In5Te6 (C2/m)
functional: hybrid DFT (HSE06)
near-Fermi-level density of states (DOS, window half-width ≈ 0.4 eV): 0.265 states/eV per atom

trigonal RbAgRuCl6 (P312, trigonal)
functional: HLE17
remark: doubtful: the cells may be in different spin or electronic states, so their differences needn't come from the stated change
maximum atom-resolved spin moment: 1.486 Bohr magnetons

orthorhombic GeClF3 (Cmc21, orthorhombic), 3 GPa
functional: HSE06+D3
V/N: 16.2 Å^3/atom

Hf2CSe (P63/mmc), +1.6% biaxial strain in the (0001) plane
functional: DFT (r2SCAN)
V/N: 16.1 Å^3/atom

tetragonal ordered CdS0.4Se0.6 (I4/mmm, tetragonal), -2.4% [001] uniaxial strain
functional: WC
near-Fermi-level density of states (DOS, window half-width ≈ 0.2 eV): 0.246 states/eV per atom
energy difference ΔE with respect to the unstrained lattice: 5.221 meV atom⁻¹
uniaxial stress (+ tensile, − compressive): -3.368 GPa

orthorhombic Rb2PbSb2 (Ibam, orthorhombic)
functional: DFT (r2SCAN)
electron band mass: 1.31 m0

B1 TaC
functional: PET-OMAD-S (machine-learned potential)
compression modulus: 307 GPa
expt.: bulk modulus 330 GPa (298 K, isothermal)

trigonal W3NbS2Se4Te2 (P3m1, trigonal)
functional: rev-vdW-DF2
calculated band gap: 0.00 eV

tetragonal VPt3 (I4/mmm, tetragonal), lattice parameters set to VRu3 values
functional: DFT (PBEsol)
calculated band gap: 0.00 eV

orthorhombic LiLa2O3H (Immm, orthorhombic), sheared by +1.5% between the [100] and [010] axes
functional: DFT (r2SCAN)
calculated band gap: 2.38 eV

monoclinic SnBiTe3 (P21/m, monoclinic)
functional: GAM
reflectance (589 nm): 55.27 %
n at 589 nm: 4.978
k at 589 nm: 2.962
n at 193 nm: 0.801
k at 193 nm: 1.667

orthorhombic AgCu2GaTe4 (Fmm2, orthorhombic)
functional: MS-PBEl
calculated band gap: 0.00 eV

orthorhombic LiScTe2 (Imm2, orthorhombic)
functional: PET-MAD-S 1.6 (machine-learned potential)
energy per atom referenced to the P-3m1 atomic arrangement: 43.73 meV atom⁻¹

HgZn4S2Te3 (Cm)
functional: hybrid DFT (HSE06)
average distance from the Hg site to its 4 nearest neighbors: 2.703 Å

tetragonal Ca2NiN2 (I4/mmm, tetragonal)
functional: PBEsol+U+SOC
magnetic moment: 0.00 μ_B/atom

trigonal NaTiS2 (P-3m1, trigonal), 5 GPa
functional: DFT (r2SCAN)
near-Fermi-level density of states (DOS, window half-width ≈ 0.2 eV): 0.566 states/eV per atom
⟨vF⟩: 3.342 10⁵ m/s

rhombohedral TiZrCN (R3m, rhombohedral), -0.8% [1-100] uniaxial strain
functional: hybrid DFT (HSE06)
calculated band gap: 0.00 eV

tetragonal Mo2Ni (I4/mcm, tetragonal)
functional: DFT (r2SCAN)
ΔHf: 0.10 eV/atom

monoclinic Ag4Zn2TiGeSe8 (C2, monoclinic)
functional: DFT (PBEsol)
calculated band gap: 0.67 eV

Ti3NiS6 (R-3), +0.8% biaxial strain in the (0001) plane
functional: DFT (PBEsol)
near-Fermi-level density of states (DOS, window half-width ≈ 0.2 eV): 0.364 states/eV per atom
energy difference ΔE with respect to the unstrained lattice: 1.051 meV atom⁻¹
average in-plane normal stress (+ tensile, − compressive): 1.508 GPa

orthorhombic TlPbIBr2 (Cmc21, orthorhombic)
functional: revTPSS
electron band mass: 0.43 m0

monoclinic NbMoCo (Cm, monoclinic), Cm site ordering
functional: DFT-LDA
remark: doubtful: it includes the strain energy of another functional's geometry
energy per atom referenced to the I4mm atomic arrangement: 91.36 meV atom⁻¹

tetragonal In2GaTe2S (P4mm, tetragonal), 4 GPa
functional: TM
reflectance (589 nm): 40.04 %
n at 589 nm: 2.896
k at 589 nm: 2.034
n at 193 nm: 1.007
k at 193 nm: 2.233

trigonal Hg6TeS5 (P31m, trigonal)
functional: PET-OMat-S+D3(BJ) (machine-learned potential)
isotropic shear modulus μ (Hill approximation): 11.70 GPa
Hill-averaged Young's modulus: 32.64 GPa
C11: 68.56 GPa
C12: 44.71 GPa
C13: 38.77 GPa
C33: 82.57 GPa

LiScRhPt (F-43m)
functional: PET-MAD-S 1.6 (machine-learned potential)
isotropic shear modulus μ (Hill approximation): 46.39 GPa
Hill-averaged Young's modulus: 123.3 GPa
C11: 163.8 GPa
C12: 98.47 GPa
C44: 58.66 GPa
Poisson's ratio (Hill): 0.329

rhombohedral Pb3CdSe2Te2 (R-3m, rhombohedral), lattice parameters set to Pb3ZnSe2Te2 values
functional: DFT (r2SCAN)
calculated direct gap Eg,dir: 1.075 eV

monoclinic La2NTeF (C2/m, monoclinic), lattice parameters set to La2NSeF values
functional: DFT (r2SCAN)
remark: doubtful
mh* (harmonic average over directions): 0.716 m0

rhombohedral LuZn2SbO6 (R3, rhombohedral)
functional: HSE12s
calculated direct gap Eg,dir: 4.508 eV
mh* (harmonic average over directions): 3.004 m0

ScSe3 (Cmcm), +2.4% uniaxial strain along [010]
functional: LAK
near-Fermi-level density of states (DOS, window half-width ≈ 0.2 eV): 0.143 states/eV per atom

rhombohedral Ca4Ag3Ge (R-3m, rhombohedral), 1.5 GPa
functional: PET-MAD-S 1.6 (machine-learned potential)
V/N: 23.7 Å^3/atom

As5P, 2D sheet
functional: DFT (PBEsol)
lowest zone-center optical phonon frequency (negative if imaginary): -56.27 1/cm

La4Cd4SiGe3 (C2)
functional: DFT (r2SCAN)
elastic Debye temperature θD: 274.2 K